Computed values

Within HISS, rhombohedral MgO3Zr(11-20) surface (#148) (5.3 Å thick) is found to have a calculated smallest valence-to-conduction band gap at the same k-point of 6.413 eV.
Within r²SCAN, monoclinic CaORu2S5 (#8) is found to have an average DOS within approximately ±0.4 eV of the Fermi level of 0.409 states/eV per atom.
Neutral Vac_V in hexagonal Ag2S6SbV3 (#189) (36 atoms/cell) was studied in PBEsol, where its average DOS within approximately ±0.4 eV of the Fermi level equals 0.490 states/eV per atom.
A neutral S-on-Se antisite (site 3 of 3) in W3VS5Se3 (P3m1) (36-atom cell) was studied in PBEsol+DMFT, where its maximum PM-phase persistent d-shell moment equals 0.508 Bohr magnetons and its largest unscreened (instantaneous) d-shell local moment equals 1.840 Bohr magnetons.
Within PBEsol, Na substituting for Sr in Sr2AgAuO4 (C2/m) (1 in 6) is found to have a substitution energy of 3.88 eV.
Neutral Mg_Zr (next to 1 Mg, 12 Ni and 3 Zr) in monoclinic MgNi8Zr3 (#8) (36-atom supercell, elemental reference states) was studied in BEEF-vdW (remark: doubtful: it includes the strain energy of another functional's geometry), where its energy of formation equals 0.49 eV.
TaIrAl (P-62m) was studied in PBEsol, where its bulk modulus equals 235 GPa.
Si_S in 1T-HfS2 (sublattice concentration 1/18) was studied in r2SCAN+D3(BJ)-ATM (remark: doubtful: the moment doesn't fit the electron count, so bands are partly filled on this k-mesh), where its total spin moment per cell equals 1.75 Bohr magnetons and its largest on-site spin moment equals 0.531 Bohr magnetons.
Within PBEsol, W_Sc (next to 9 Ag and 1 Au) in tetragonal Ag3AuSc2 (#99) (sublattice concentration 1/8) is found to have a substitution energy of 3.59 eV.
triclinic Al3Co (#2) was studied in r²SCAN, where its a equals 4.050 Å, its unit-cell edge length b equals 7.430 Å and its unit cell dimension c equals 8.664 Å.
tetragonal Fe8Zn (#139) was studied in r²SCAN, where its a equals 8.520 Å, its unit cell dimension c equals 2.955 Å, its crystal density equals 7.928 g/cm^3, its average nearest-neighbor distance equals 2.476 Å and its shortest interatomic contact equals 2.454 Å.
Within LDA, a (010) surface slab of AlTa3 (~10 Å thick, indexed on the ordered crystal's axes, outermost Al replaced by In) is found to have a work function Φ of 4.99 eV.
Within r²SCAN, Mg substituting for Bi in BiInNi2O6 (R3) (1 in 4) is found to have an average DOS within approximately ±0.4 eV of the Fermi level of 0.209 states/eV per atom, a spin polarization near E_F of 39.13 %, a total spin moment per cell of 7.022 Bohr magnetons and a largest on-site spin moment of 1.440 Bohr magnetons.
Within r2SCAN+SOC, the (11-20) surface of SrPtSb (P-6m2) (6.8 Å film) (remark: doubtful: it includes the strain energy of another functional's geometry) is found to have a surface energy σ of 0.98 J/m^2.
Within vdW-DF-cx, monoclinic AlCo2NiPt2(010) surface (#12) (7.4 Å thick) is found to have a work function Φ of 4.84 eV.
Within PBEsol, a neutral Ge-on-Mg antisite in MgLaRu2Ge2 (P4mm) (24-atom cell) is found to have an average DOS within approximately ±0.4 eV of the Fermi level of 0.479 states/eV per atom.
Within r2SCAN+SOC, In_Sc in rhombohedral N2Sc2Zr (#166) (sublattice concentration 1/14) is found to have a substitution energy of 1.74 eV.
Neutral Cu_i in monoclinic Pt2Se4Te2V (#12) (27 atoms/cell) was studied in r2SCAN+D3(BJ)-ATM, where its average DOS within approximately ±0.4 eV of the Fermi level equals 0.316 states/eV per atom, its spin polarization near E_F equals 32.55 %, its total spin moment per cell equals 5.409 Bohr magnetons and its largest on-site spin moment equals 1.796 Bohr magnetons.
A neutral Np vacancy in CsCl-type NpAs (Pm-3m) (32-atom cell) was studied in LDA, where its average DOS within approximately ±0.4 eV of the Fermi level equals 2.576 states/eV per atom, its spin polarization near E_F equals 86.74 %, its total spin moment per cell equals 55.11 Bohr magnetons and its largest on-site spin moment equals 3.362 Bohr magnetons.
Within r2SCAN+D3(BJ), a two-dimensional crystal of monoclinic HfNbS8Sn2 (#6) (2 ML) is found to have a calculated band-gap energy of 0.00 eV.
A sheet of H2CoO2 (P-3m1) (1 layer) was studied in rev-vdW-DF2, where its cleavage energy equals 0.54 J/m^2.
Within MS-PBEl, orthorhombic AuBr2Cu2I2 (#35) is found to have an average DOS within approximately ±0.4 eV of the Fermi level of 0.788 states/eV per atom.
Within HSE06, a (001) surface slab of LaPd4Sn6 (~10 Å thick, indexed on the ordered crystal's axes, outermost Sn replaced by Ge) (remark: doubtful) is found to have a work function Φ of 4.58 eV.
Within WC, tetragonal AlInP2(110) surface (#122) (8.0 Å thick) is found to have an electron affinity χ of 4.00 eV.